Simulation summary

Compound  System  Method  Remark  Desorption energy of the gas-phase product [eV]
(101) surface of α-cristobalite SiO2 with a single-silanol density of 4.9 nm⁻²  etch step (*O)GeF3 + HCl(g) → *OH + GeClF3(g) (HCl breaking the last Ge-O back bond; once the site has reacted with 2 HF; Ge in place of the reacting Si atom; the site also has a dative bond to *OH), A_cell = 1.63 nm²  RPBE//r2SCAN+rVV10  not checked against measurements; a better way to the gas may need less  -0.04